Simulation summary

A (10-10)-oriented film of Al5GaN6 (t_film ≈ 9 Å, surface ∥ parent {11-20}_hex, B replacing the outermost Al) was studied in optB88-vdW, where its ionization potential equals 6.50 eV.